First-principles data

* GaP, doped with 10^15.6 cm⁻³ Be, grown at 750 °C with anion share 0: VASP (PBEsol with hybrid band edges) (remark: an upper limit) log₁₀(compensating charge density/cm⁻³) 12
* CsLiY2O4 (space group R3m): r²SCAN density 5.00 g/cm³, signed distance to the hull of all other phases (positive above) 52 meV per atom, cohesion energy 5.71 eV atom⁻¹
* rhombohedral niobium disulfide (NbS<sub>2</sub>) (space group R3m): PBE E<sub>f</sub> -1.06 eV atom⁻¹; vs measured: NbS2 (phase not stated): formation enthalpy -356 kJ/mol (298.15 K)
* orthorhombic ordered Ga<sub>0.5</sub>Al<sub>1.5</sub>O<sub>3</sub> (space group Pna2<sub>1</sub>): r²SCAN density 4.45 g/cm³, signed distance to the hull of all other phases (positive above) 22 meV per atom, cohesion energy 6.04 eV atom⁻¹
* rhombohedral YGd<sub>3</sub>O<sub>6</sub> (space group R-3): r²SCAN net spin moment 0.00 μB/atom
* WTc2Si (space group Fm-3m): r2SCAN+rVV10 net spin moment 0.00 μB/atom
* β-gallium oxyhydroxide: r²SCAN density 5.43 g/cm³, signed distance to the hull of all other phases (positive above) 17 meV per atom, cohesion energy 4.42 eV atom⁻¹; vs measured: GaO(OH) (phase not stated): density 5.23 g/cm³ (orthorhombic)
* trigonal PbSrTeO<sub>6</sub> (space group P312): HSE06 computed minimum direct band gap 3.50 eV